First-principles data

r2SCAN+rVV10 predicts that a (100) slab of tetragonal Mg₂AgGaSe₄ in I4̄2m (14.9-Å-thick slab) has an electron affinity of 4.7 eV.
hybrid DFT (HSE06) predicts that the neutral Va_Y defect in a sheet of YHBrI (36-atom supercell) (remark: doubtful) has an electron affinity of 5.0 eV.
r2SCAN+D3(BJ)-ATM gives a (100) slab of tetragonal Rb₂TiCl₄Br₂ in I4/mmm (7.1-Å-thick slab) an electron affinity of 4.8 eV.
HSE06+D3 predicts that a sheet of YFBr2 in Immm (3 layers) has an electron affinity of 3.3 eV.
DFT (LDA) predicts that a (001) slab of monoclinic CsZnBr₃ in C2/m (17.4-Å-thick slab) has an electron affinity of 2.2 eV.
rVV10 predicts that an ultrathin sheet of trigonal Ca₂MnI₆ in P3̄1m (2-layer slab) has an electron affinity of 4.2 eV.
BEEF-vdW predicts that a (010) slab of monoclinic Hg₂Zn₃S₄Se in Cm (5.9-Å-thick slab) has an electron affinity of 4.5 eV.
DFT (r2SCAN) predicts that a slab model of the (001) surface of FeF₂ (about 10 Å thick, with bromine in place of the outermost fluorine) has an electron affinity of 4.5 eV.